Within OFR2, Sc3CoPt2 (space group #123) (under biaxial strain of +0.75% in the (001) plane) (remark: doubtful) is found to have a magnetic moment per atom of 0.1 μB/atom.

Within vdW-DF-cx, Ti2WCr3 (space group #123) is found to have a magnetic moment per atom of 0.2 μB/atom.

Co4Ni (space group Immm) (+1.6% biaxial strain in the (100) plane, other dimensions held) was studied in r²SCAN, where its magnetic moment per atom equals 1.6 μB/atom.

Magnéli phase V9O17 (under biaxial strain of +1.5% in the (001) plane) was studied in r2SCAN-L, where its magnetic moment per atom equals 0.4 μB/atom.

Within LDA, CsCrAs2S7 (space group C2) (on the lattice of CsCrP2S7) is found to have a magnetic moment per atom of 0.3 μB/atom.

Mn3Fe3Pt2Ni2 (space group #99) was studied in r²SCAN, where its magnetic moment per atom equals 2.2 μB/atom.

Within HSE, FePtNi3 (space group #44) (lattice parameters set to FeCoNi3 values) is found to have a magnetic moment per atom of 1.1 μB/atom.

Mn2CoPd (space group #123) was studied in GGA-PBEsol, where its magnetic moment per atom equals 2.2 μB/atom.

Within HSE, V2RhS4Se2 (space group #156) is found to have a magnetic moment per atom of 0.2 μB/atom.

Ir12Co2Ni (space group #87) (under biaxial strain of +0.8% in the (001) plane) was studied in rMS-RPBEl, where its magnetic moment per atom equals 0.3 μB/atom.

Within BEEF-vdW, Co5Cu3 (space group #166) (under biaxial strain of +1.5% in the (0001) plane) is found to have a magnetic moment per atom of 1.0 μB/atom.

UIr2 (space group #227) was studied in WC, where its magnetic moment per atom equals 0.4 μB/atom.